We ran r2SCAN+rVV10 on a free-standing (101) slab of tetragonal (P42/nmc) Hf₀.₅Zr₀.₅O₂ with 6 cation layers (indexed on a 3.6 × 3.6 × 5.2 Å cell, Hf and Zr in alternate planes, bare, doped with 2 N for O and 1 O vacancy per 45 Å² cell, dopants in the second cation layer) (remark: not checked against measurements; the doped film is only metastable; the k-mesh can miss a band edge) and found that its IP (surface near the dopants) is 5.98 eV, its ionization energy at the surface far from the dopants is 7.02 eV, its E_vac − E_CBM at the surface near the dopants is 2.02 eV, its depth of the conduction band minimum below the vacuum level of the far face is 3.07 eV and its theoretical E_gap (counting any surface states) is 4.0 eV.
When a free-standing (001) film of 6 cation layers cut from antipolar orthorhombic (Pbca) ZrO2 (indexed on a 10.1 × 5.3 × 5.1 Å cell, at +1.5% biaxial strain, bare) is calculated with one-shot HSE06 on r2SCAN+rVV10 orbitals and geometries (remark: this method missed its lab check; the k-mesh can miss a band edge), the IE from the bulk valence band edge (two-face mean) is 9.00 eV.